HSEsol+SOC gives Ti3Se2Te4 [P-3m1] a calculated band gap of 0.00 eV. revTPSS predicts that K2GeCl6 [I4/m, #87] has a calculated band gap of 2.22 eV.